First-principles data

At the PBEsol level, monoclinic PdGa3Sn(0 1 0) (space group P2_1/m, No. 11) (d_slab = 3.9 Å) shows a mean density of states in a window of roughly ±0.2 eV centred on EF of 0.392 states/eV per atom.
At the PBEsol level, rhombohedral Ru2RhCoAl4(11-20) (space group R3m, No. 160) (d_slab = 8.3 Å) shows a mean density of states in a window of roughly ±0.2 eV centred on EF of 0.821 states/eV per atom.
According to r2SCAN+SOC, the (100) surface of SrRhGa (space group P4/nmm) (13.1 Å film) (remark: doubtful) has a mean density of states in a window of roughly ±0.2 eV centred on EF of 0.553 states/eV per atom.
At the PBEsol level, the (110) surface of RuPtP (space group F-43m) (15.7 Å film) (remark: doubtful) shows a mean density of states in a window of roughly ±0.2 eV centred on EF of 0.511 states/eV per atom.
According to PBEsol, tetragonal YTiNbIr2(1 0 0) (space group I-4m2, No. 119) (d_slab = 4.3 Å) has a mean density of states in a window of roughly ±0.2 eV centred on EF of 0.887 states/eV per atom.
According to PBEsol, tetragonal SrRuRhSi2(1 0 0) (space group I-4m2, No. 119) (d_slab = 4.2 Å) has a mean density of states in a window of roughly ±0.2 eV centred on EF of 0.778 states/eV per atom.
According to LDA, tetragonal TiTaMo2(1 1 0) (space group P4mm, No. 99) (d_slab = 11.1 Å) has a mean density of states in a window of roughly ±0.2 eV centred on EF of 1.029 states/eV per atom.
At the HISS level, the (100) surface of ZrCuGa (space group Pnma) (6.5 Å film) shows a mean density of states in a window of roughly ±0.2 eV centred on EF of 0.544 states/eV per atom.
At the r2SCAN+SOC level, the (100) surface of ScRhAu2 (space group I4/mmm) (9.7 Å film) shows a mean density of states in a window of roughly ±0.2 eV centred on EF of 0.523 states/eV per atom.
According to HSE12s, a (110) film of CaMgAuIn (about 12 Å thick (on the ordered crystal's own axes)) has a mean density of states in a window of roughly ±0.2 eV centred on EF of 0.457 states/eV per atom.
According to v2-sregTM, a film with its surfaces parallel to the (010) planes of MoPt5 (roughly 12 Å in thickness, outermost Pt sites occupied by Ir) has a mean density of states in a window of roughly ±0.2 eV centred on EF of 1.041 states/eV per atom.
At the TASK level, rhombohedral Co3Zn2Ge2 (space group R-3m, No. 166) shows a mean density of states in a window of roughly ±0.2 eV centred on EF of 0.618 states/eV per atom.
At the r2SCAN level, a film with its surfaces parallel to the (0001) planes of V4Mo (~9 Å thick ({111} of the parent cubic lattice)) shows a mean density of states in a window of roughly ±0.2 eV centred on EF of 1.481 states/eV per atom.
According to r2SCAN, a (101) film of Mn2Co4Ga2C (about 8 Å thick (on the ordered crystal's own axes)) has a mean density of states in a window of roughly ±0.2 eV centred on EF of 0.396 states/eV per atom, a spin polarization ratio near the Fermi energy of -4.82 % and a max. atomic spin moment ms of 3.518 μB.
According to HSE06, the (101) surface of Ca3La4 (space group I4/mmm) (7.4 Å film) (remark: doubtful) has a mean density of states in a window of roughly ±0.2 eV centred on EF of 1.189 states/eV per atom.
According to r2SCAN, cubic TiMn2Al (space group Fm-3m, No. 225) (remark: doubtful) has a mean density of states in a window of roughly ±0.2 eV centred on EF of 0.543 states/eV per atom, an average vF of 2.886 10⁵ m/s, a spin polarization ratio near the Fermi energy of 12.81 % and a max. atomic spin moment ms of 2.438 μB.
At the HSE06 level, orthorhombic Sc2Pt4AlSi(0 1 0) (space group Amm2, No. 38) (d_slab = 3.5 Å) (remark: doubtful) shows a mean density of states in a window of roughly ±0.2 eV centred on EF of 0.439 states/eV per atom.
According to LDA, tetragonal Ni4AgAl5 (space group P4/mmm, No. 123) has a mean density of states in a window of roughly ±0.2 eV centred on EF of 0.368 states/eV per atom.
At the PBEsol level, rhombohedral Nb2V3Mo2(0001) (space group R-3m, No. 166) (d_slab = 12.5 Å) shows a mean density of states in a window of roughly ±0.2 eV centred on EF of 1.160 states/eV per atom.
According to r2SCAN+rVV10, the (10-11) surface of TaCo6Si6 (space group P6/mmm) (10.9 Å film) has a mean density of states in a window of roughly ±0.2 eV centred on EF of 0.546 states/eV per atom.
At the PBEsol level, FeNi5 (space group Cmmm) shows a mean density of states in a window of roughly ±0.2 eV centred on EF of 0.956 states/eV per atom, a spin polarization ratio near the Fermi energy of -66.70 %, a GH of 110.1 GPa, a modulus of elasticity (Hill average) of 284.1 GPa, a max. atomic spin moment ms of 2.802 μB and a ν (Hill average) of 0.291.
According to PBEsol, a film with its surfaces parallel to the (100) planes of NbPd (around 9 Å in thickness, indices relative to the ordered structure's axes, outermost Nb exchanged for Ta) has a mean density of states in a window of roughly ±0.2 eV centred on EF of 0.972 states/eV per atom.
At the HSE06 level, tetragonal Hf2CrRh(1 1 0) (space group P4/mmm, No. 123) (d_slab = 9.0 Å) shows a mean density of states in a window of roughly ±0.2 eV centred on EF of 0.505 states/eV per atom, a spin polarization ratio near the Fermi energy of -47.59 % and a max. atomic spin moment ms of 3.662 μB.
According to PBEsol, tetragonal Y4Au3Zn(1 1 0) (space group P4/mmm, No. 123) (d_slab = 12.6 Å) has a mean density of states in a window of roughly ±0.2 eV centred on EF of 0.764 states/eV per atom.